DFT results

- NaGaCr4S8 (F-43m): r2SCAN meta-GGA average Bader volume of Na 8.6 Å^3, average Bader volume of Ga 13.9 Å^3, average Bader volume of Cr 9.9 Å^3, average Bader volume of S 25.3 Å^3
- C15H15Br2NO4 (P-1): r²SCAN+rVV10 average Bader volume of C 8.5 Å^3, average Bader volume of H 6.7 Å^3, average Bader volume of O 16.1 Å^3, average Bader volume of N 11.1 Å^3, average Bader volume of Br 35.4 Å^3
- Fr2KYI6 (Fm-3m): r²SCAN+rVV10 average Bader volume of Fr 51.9 Å^3, average Bader volume of K 19.9 Å^3, average Bader volume of Y 15.5 Å^3, average Bader volume of I 57.5 Å^3
- cubic Cs₄NaO₁₂U₃ (Im3̄m): r2SCAN meta-GGA average Bader volume of Cs 29.8 Å^3, average Bader volume of Na 9.7 Å^3, average Bader volume of U 14.3 Å^3, average Bader volume of O 15.1 Å^3
- hexagonal AsRuTi (P6̄2m): r2SCAN meta-GGA average Bader volume of Ti 10.3 Å^3, average Bader volume of Ru 17.0 Å^3, average Bader volume of As 17.4 Å^3
- rhombohedral La₂PtRh₃ (R3̄m): r2SCAN meta-GGA average Bader volume of La 19.5 Å^3, average Bader volume of Rh 18.2 Å^3, average Bader volume of Pt 20.3 Å^3
- monoclinic Cu₂Li₃O₄ (C2/m): r2SCAN meta-GGA average Bader volume of Li 3.0 Å^3, average Bader volume of Cu 10.9 Å^3, average Bader volume of O 14.1 Å^3
- tetragonal Cu₃Y₂Zn₅ (P4̄m2): r2SCAN meta-GGA average Bader volume of Y 16.1 Å^3, average Bader volume of Cu 16.8 Å^3, average Bader volume of Zn 17.2 Å^3
- hexagonal CSc₂Se (P6₃/mmc): r2SCAN meta-GGA average Bader volume of Sc 10.1 Å^3, average Bader volume of C 18.9 Å^3, average Bader volume of Se 26.5 Å^3
- Mo3Al2Si4 (C2): r2SCAN meta-GGA average Bader volume of Mo 17.3 Å^3, average Bader volume of Al 6.2 Å^3, average Bader volume of Si 15.2 Å^3
- tetragonal Ca₂GaGe₃Rh₄ (P4̄m2): r2SCAN meta-GGA average Bader volume of Ca 13.3 Å^3, average Bader volume of Rh 21.2 Å^3, average Bader volume of Ga 14.9 Å^3, average Bader volume of Ge 17.2 Å^3
- tetragonal AuPu₂Tc (P4/mmm): r2SCAN meta-GGA average Bader volume of Pu 20.5 Å^3, average Bader volume of Tc 20.4 Å^3, average Bader volume of Au 24.5 Å^3
- monoclinic AuBr₃Cs₆H₂ (C2/m): r²SCAN+rVV10 average Bader volume of Cs 41.8 Å^3, average Bader volume of Au 47.5 Å^3, average Bader volume of H 24.6 Å^3, average Bader volume of Br 47.7 Å^3
- tetragonal Ge₂NiSiSr (I4mm): r2SCAN meta-GGA average Bader volume of Sr 17.2 Å^3, average Bader volume of Ni 15.5 Å^3, average Bader volume of Ge 19.6 Å^3, average Bader volume of Si 19.8 Å^3
- monoclinic NbS₆Ti₂ (C2/m): r²SCAN+rVV10 average Bader volume of Ti 8.7 Å^3, average Bader volume of Nb 11.9 Å^3, average Bader volume of S 24.9 Å^3
- monoclinic Ag₂In₂STe₃ (C2): r²SCAN+rVV10 average Bader volume of Ag 24.6 Å^3, average Bader volume of In 23.2 Å^3, average Bader volume of Te 40.8 Å^3, average Bader volume of S 28.6 Å^3
- tetragonal CdMoO₆Te (P4̄2₁m): r²SCAN+rVV10 average Bader volume of Cd 14.0 Å^3, average Bader volume of Mo 10.2 Å^3, average Bader volume of Te 15.5 Å^3, average Bader volume of O 14.1 Å^3
- hexagonal MoP₄Rb₆ (P6₃mc): r²SCAN+rVV10 average Bader volume of Rb 30.2 Å^3, average Bader volume of Mo 17.1 Å^3, average Bader volume of P 41.9 Å^3
- orthorhombic Cu₃Hf₄Rh (Pmmm): r2SCAN meta-GGA average Bader volume of Hf 14.8 Å^3, average Bader volume of Rh 22.3 Å^3, average Bader volume of Cu 17.7 Å^3
- orthorhombic Rh₆Sn₆Sr (Immm): r2SCAN meta-GGA average Bader volume of Sr 16.8 Å^3, average Bader volume of Rh 18.3 Å^3, average Bader volume of Sn 19.3 Å^3
- monoclinic Eu₁₁Sb₁₂Zn₆ (C2/m): r²SCAN+rVV10 average Bader volume of Eu 21.8 Å^3, average Bader volume of Zn 18.2 Å^3, average Bader volume of Sb 39.8 Å^3
- monoclinic Na₃NpS₆Sc₂ (C2/m): r2SCAN meta-GGA average Bader volume of Na 9.2 Å^3, average Bader volume of Sc 10.3 Å^3, average Bader volume of Np 20.2 Å^3, average Bader volume of S 31.5 Å^3
- monoclinic As₄Ni₂Pd₂TiZr₂ (Pm): r2SCAN meta-GGA average Bader volume of Zr 13.6 Å^3, average Bader volume of Ti 10.4 Å^3, average Bader volume of Ni 13.0 Å^3, average Bader volume of Pd 18.6 Å^3, average Bader volume of As 20.7 Å^3
- hexagonal BrSb₃Sr₅ (P6₃/mcm): r²SCAN+rVV10 average Bader volume of Sr 21.2 Å^3, average Bader volume of Sb 54.0 Å^3, average Bader volume of Br 32.5 Å^3